Computed values

DFT-HSE06 run on aluminum nitride AlN, Hf_Al–V_Al complex, charge 0, spin 1, about Cs symmetry, nucleus: N with 4 Al at 1.89 to 1.90 Å, 2.9 Å from the atom with the most spin, mean of 2 alike finished: ¹⁴N Fermi contact hyperfine constant = 2.02 MHz, ¹⁴N anisotropic hyperfine constant b (A∥ = a + 2b) = 1.11 MHz, ¹⁴N quadrupole coupling constant e²qQ/h = 0.03 MHz, ∫(ρ↑ − ρ↓) dV over the atom's Voronoi cell = 0.037 electrons, s-orbital spin population in the atom's PAW sphere = 0.002 electrons, PAW-sphere p spin population of the atom = 0.028 electrons
DD-PBE0 on HSE06 geometries run on β-Si3N4 in P63/m, interstitial Ag, charge -2, spin 1/2, about Cs symmetry, nucleus: N with 3 Si at 1.73 to 1.77 Å, 3.38 Å from the atom with the most spin, mean of 2 alike (remark: this charge is never the stable one) finished: ¹⁴N Fermi contact hyperfine constant = 8.29 MHz, ¹⁴N anisotropic hyperfine constant b (A∥ = a + 2b) = 1.23 MHz, ¹⁴N quadrupole coupling constant e²qQ/h = -2.31 MHz, ∫(ρ↑ − ρ↓) dV over the atom's Voronoi cell = 0.028 electrons
PBEsol on HSE06 geometries run on alpha-quartz SiO2, Hf_Si–N_O complex, charge +2, spin 1/2, about C1 symmetry, nucleus: N with 1 O at 1.32 Å, 1 Si at 1.80 Å and 1 Hf at 2.15 Å, part of the defect and with the most spin finished: ¹⁴N Fermi contact hyperfine constant = 17.6 MHz, ¹⁴N anisotropic hyperfine constant b (A∥ = a + 2b) = 27.8 MHz, ¹⁴N quadrupole coupling constant e²qQ/h = -5.18 MHz, ∫(ρ↑ − ρ↓) dV over the atom's Voronoi cell = 0.548 electrons
DFT-HSE06 run on Ge, In_Ge–N_Ge complex, at the measured lattice, charge -1, spin 1/2, about C3v symmetry, nucleus: N with 3 Ge at 2.05 to 2.06 Å and 1 In at 2.32 Å, part of the defect, 2.05 Å from the atom with the most spin (remark: the cell is far too small for this state; sensitive to the k-mesh) finished: ¹⁴N Fermi contact hyperfine constant = 151 MHz, ¹⁴N anisotropic hyperfine constant b (A∥ = a + 2b) = 0.85 MHz, ¹⁴N quadrupole coupling constant e²qQ/h = -1.89 MHz, asymmetry parameter of the electric-field-gradient (EFG) tensor = 0.00, ∫(ρ↑ − ρ↓) dV over the atom's Voronoi cell = 0.059 electrons, s-orbital spin population in the atom's PAW sphere = 0.045 electrons
r2SCAN on HSE06 geometries run on BN in F-43m, Mg on B's site next to a vacancy of N, charge -1, spin 1/2, about Cs symmetry, nucleus: N with 4 B at 1.54 to 1.59 Å, 4.12 Å from the atom with the most spin, mean of 2 alike (remark: in a test radical the isotropic part was over 25% off the all-electron value) finished: ¹⁴N Fermi contact hyperfine constant = 9.08 MHz, ¹⁴N anisotropic hyperfine constant b (A∥ = a + 2b) = 1.05 MHz
DD-PBE0 on HSE06 geometries run on sinoite (Si2N2O), Mn_Si center, charge 0, spin 3/2, about C1 symmetry, nucleus: N with 2 Si at 1.71 to 1.72 Å and 1 Mn at 1.82 Å, 1.82 Å from the atom with the most spin finished: ¹⁴N Fermi contact hyperfine constant = -6.34 MHz, ¹⁴N anisotropic hyperfine constant b (A∥ = a + 2b) = -1.82 MHz, ¹⁴N quadrupole coupling constant e²qQ/h = -2.71 MHz, ∫(ρ↑ − ρ↓) dV over the atom's Voronoi cell = -0.022 electrons
DD-PBE0 on HSE06 geometries run on gallium nitride GaN, Mn_Ga–N_i complex, charge +1, spin 2, about Cs symmetry, nucleus: N with 1 N at 1.27 Å, 1 Mn at 1.83 Å and 1 Ga at 1.89 Å, part of the defect, 1.83 Å from the atom with the most spin (remark: a state with opposed spins is lower; not HSE06's ground state) finished: ¹⁴N Fermi contact hyperfine constant = 3.65 MHz, ¹⁴N anisotropic hyperfine constant b (A∥ = a + 2b) = 5.79 MHz, ¹⁴N quadrupole coupling constant e²qQ/h = -1.51 MHz, ∫(ρ↑ − ρ↓) dV over the atom's Voronoi cell = 0.359 electrons
DFT-HSE06 run on cubic In2O3, N_O–Zn_In complex, charge -1, spin 1/2, on the In site with 6 O at a mean 2.19 Å, about C1 symmetry, nucleus: N with 3 In at 2.11 to 2.16 Å, part of the defect and with the most spin finished: ¹⁴N Fermi contact hyperfine constant = 27.1 MHz, ¹⁴N anisotropic hyperfine constant b (A∥ = a + 2b) = 38.9 MHz, ¹⁴N quadrupole coupling constant e²qQ/h = 4.83 MHz, asymmetry parameter of the electric-field-gradient (EFG) tensor = 0.05, ∫(ρ↑ − ρ↓) dV over the atom's Voronoi cell = 0.890 electrons, s-orbital spin population in the atom's PAW sphere = 0.021 electrons
r2SCAN on HSE06 geometries run on indium gallium zinc oxide InGaZnO4 in P2/m, N_O–V_In complex, Ga and Zn ordered in rows, charge -1, spin 1/2, on the In site with 6 O at a mean 2.19 Å and the O site with 1 Ga and 3 In at a mean 2.15 Å, about C1 symmetry, nucleus: N with 1 O at 1.35 Å, 1 Ga at 2.00 Å and 1 In at 2.23 Å, part of the defect and with the most spin (remark: this charge is never the stable one; in a test radical the isotropic part was over 25% off the all-electron value) finished: ¹⁴N Fermi contact hyperfine constant = 56.6 MHz, ¹⁴N anisotropic hyperfine constant b (A∥ = a + 2b) = 36.3 MHz
PBEsol on HSE06 geometries run on gallium phosphide GaP, N_P–V_P complex, charge 0, spin 1/2, about C1 symmetry, nucleus: N with 4 Ga at 2.03 to 2.06 Å, part of the defect, 2.06 Å from the atom with the most spin (remark: this charge is never the stable one) finished: ¹⁴N Fermi contact hyperfine constant = 38.3 MHz, ¹⁴N anisotropic hyperfine constant b (A∥ = a + 2b) = 2.74 MHz, ¹⁴N quadrupole coupling constant e²qQ/h = -0.39 MHz, ∫(ρ↑ − ρ↓) dV over the atom's Voronoi cell = 0.073 electrons
DD-PBE0 on HSE06 geometries run on zircon-type ZrSiO4, La_Zr–N_O complex, charge 0, spin 1, about Cs symmetry, nucleus: N with 1 Si at 1.79 Å, 1 Zr at 2.29 Å and 1 La at 2.67 Å, part of the defect and with the most spin (remark: the ground state is unsure) finished: ¹⁴N Fermi contact hyperfine constant = 21.1 MHz, ¹⁴N anisotropic hyperfine constant b (A∥ = a + 2b) = -21.0 MHz, ¹⁴N quadrupole coupling constant e²qQ/h = -5.29 MHz, ∫(ρ↑ − ρ↓) dV over the atom's Voronoi cell = 1.700 electrons
DD-PBE0 on HSE06 geometries run on HfO2 in Pca21, Al on Hf's site next to N on O's site, charge +1, spin 1/2, on the O site with 3 Hf at a mean 2.10 Å, about C1 symmetry, nucleus: N with 1 O at 1.41 Å, 1 Al at 1.93 Å and 1 Hf at 2.34 Å, part of the defect and with the most spin (remark: the electron may be partly the host's own) finished: ¹⁴N Fermi contact hyperfine constant = 31.3 MHz, ¹⁴N anisotropic hyperfine constant b (A∥ = a + 2b) = 42.0 MHz, ¹⁴N quadrupole coupling constant e²qQ/h = -6.70 MHz, ∫(ρ↑ − ρ↓) dV over the atom's Voronoi cell = 0.808 electrons
DD-PBE0 on HSE06 geometries run on anatase TiO2 in I41/amd, N_O–N_O complex, charge +1, spin 1/2, about Cs symmetry, nucleus: N with 1 N at 1.31 Å and 2 Ti at 1.90 to 1.93 Å, part of the defect, 1.31 Å from the atom with the most spin (remark: this charge is never the stable one) finished: ¹⁴N Fermi contact hyperfine constant = 8.57 MHz, ¹⁴N anisotropic hyperfine constant b (A∥ = a + 2b) = 15.8 MHz, ¹⁴N quadrupole coupling constant e²qQ/h = -2.89 MHz, ∫(ρ↑ − ρ↓) dV over the atom's Voronoi cell = 0.304 electrons